[GGA-PBEsol] FeCoC (P2/m), spins up-down-up-down: avg. NN distance r_NN = 1.884 Å
[HSE] orthorhombic RbHg2ScTe4 (rubidium mercury scandium telluride) (I222, no. 23), shear strain of +2.25% between the [010] and [100] directions: avg. NN distance r_NN = 2.833 Å, minimum distance from Hg to its nearest neighbors = 2.653 Å, longest Hg–X distance (X = first-shell neighbor) = 2.661 Å